First-principles data

When Ru(CH3)Cl(CO)3 adsorbed on Ru(0001) is calculated with rev-vdW-DF2, the net Bader charge on the adsorbate is -1.05 e, the work function change on adsorption (one adsorbate per 1.02 nm²) is 0.42 eV and the highest harmonic wavenumber of the adsorbate is 3068 cm-1.

When CF/RuAl(110), clean surface (molecular adsorption, coverage 1.00 nm⁻²) is calculated with r2SCAN+rVV10 (remark: at best metastable, as a reacted form is lower in r2SCAN+rVV10), the net Bader charge on the adsorbate is -0.69 e, the work function change on adsorption is 0.11 eV and the magnitude of the adsorbate's Hirshfeld spin moment is 0.00 μB.

When GaBr3 adsorbed on the clean Cu(111) surface (molecular adsorption, coverage 1.14 nm⁻²) is calculated with r2SCAN+rVV10 (remark: at best metastable, as a reacted form is lower in r2SCAN+rVV10), the net Bader charge on the adsorbate is -0.50 e and the work function change on adsorption is 0.25 eV.

We ran r2SCAN+rVV10 on SiMe2(NMe2)2 adsorbed on bare C54-TiSi2(001) (coverage 0.64 per nm², intact) (remark: the thin slab distorts; the surface is metastable, as it has a lower form) and found that its net Bader charge on the adsorbate is -0.10 e and its work function change on adsorption is -0.89 eV.

When CH2CH2OH on the (111) surface of iridium precovered with 11.6 fluorine atoms per nm² (periodic surface cell of 1.03 square nanometres) is calculated with rev-vdW-DF2, the net Bader charge on the adsorbate is 0.28 e, the work function change on adsorption is -1.02 eV and the highest harmonic wavenumber of the adsorbate is 3200 cm-1.

When HexSH adsorbed on Si(100)-(2×1), with one Cl on each dimer atom (molecular adsorption, coverage 0.85 nm⁻²) is calculated with r2SCAN+rVV10, the net Bader charge on the adsorbate is 0.00 e and the vacuum level shift on adsorption is -0.21 eV.

We ran rev-vdW-DF2 on SiH3 on the (111) surface of molybdenum and found that its net Bader charge on the adsorbate is -0.67 e, its work function change on adsorption (one adsorbate per 1.2 nm²) is 0.07 eV and its highest harmonic wavenumber of the adsorbate is 1427 cm-1.

When O3 adsorbed on Si0.5Ge0.5(100), with OH on each dimer's Si and H on its Ge, on alternate sides of the row (coverage 0.82 per nm², intact) is calculated with r2SCAN+rVV10 (remark: the gap nearly closes, so it's sensitive to the cell and method; one random arrangement of the alloy; at best metastable, as a reacted form is lower in r2SCAN+rVV10; a bond of the surface opens; some Bader basins are ill defined), the net Bader charge on the adsorbate is -1.68 e.

We ran r2SCAN+rVV10 on AlMe2(OiPr) adsorbed on TiN(111), with a full layer of NH in the places of the next N (coverage 1.08 per nm², intact) (remark: an idealized termination) and found that its net Bader charge on the adsorbate is 0.04 e and its work function change on adsorption is 1.20 eV.

We ran r2SCAN+rVV10 on SiH3(NiPr2) adsorbed on bare NiAl(110) (coverage 1.08 per nm², intact) (remark: partly dissociated, with a bond stretched by over 18%) and found that its net Bader charge on the adsorbate is -0.20 e and its work function change on adsorption is -1.07 eV.

When CF adsorbed on fluorinated α-Al2O3(0001), with 15.3 bridging F per nm² (coverage 0.73 per nm², intact) is calculated with r2SCAN+rVV10 (remark: at best metastable, as a reacted form is lower in r2SCAN+rVV10), the net Bader charge on the adsorbate is 0.01 e, the vacuum level shift on adsorption is 0.04 eV and the magnitude of the adsorbate's Hirshfeld spin moment is 0.98 μB.

When Ta((CH3)3CN)(N(CH3)2)2N adsorbed on N-terminated ε-TaN(10-11) is calculated with rev-vdW-DF2, the net Bader charge on the adsorbate is -1.01 e, the work function change on adsorption (one adsorbate per 1.96 nm²) is -0.60 eV and the highest harmonic wavenumber of the adsorbate is 3062 cm-1.